hybrid DFT (HSE06) predicts that rhombohedral ordered PbZr₀.₅Ti₀.₅O₃ (R3m) has a calculated smallest valence-to-conduction band separation at the same k-point of 3.93 eV.